crystal  symmetry  system  functional  remark  theoretical E$_{gap}$ [eV]
Ba2PdNiSb2  P-6m2  +2.4% biaxial strain in the (0001) plane  PBEsol  -  0.00
trigonal NaAgBaFeV$_2$O$_8$  No. 156  +2% (0001) biaxial strain  HSE06  doubtful: a missing or small moment may come from starting with too little spin, or none  3.07
rhombohedral SnZnSi$_2$O$_6$  No. 146  -  HSE06  -  3.75
rhombohedral Zr$_2$IrCo$_3$  No. 166  -  AM05  -  0.00